{"formula": "Cd1 S4 Zn3", "sg": "Amm2, No. 38", "xc": "r2SCAN", "remark": "without LO-TO splitting", "top optical phonon [cm-1]": 350}
{"formula": "La1 O6 Pt1 Sb1", "sg": "P312, No. 149", "xc": "r2SCAN", "remark": "without LO-TO splitting", "top optical phonon [cm-1]": 678}
{"formula": "As2 Cs2 Ga2 O1", "sg": "C2/m, No. 12", "case": "under +6.75% shear between [100] and [010]", "xc": "PBEsol", "remark": "without LO-TO splitting", "top optical phonon [cm-1]": 616}
{"formula": "S2 Se4 Ti3", "sg": "P3m1, No. 156", "xc": "r2SCAN+D3(BJ)", "remark": "without LO-TO splitting", "top optical phonon [cm-1]": 366}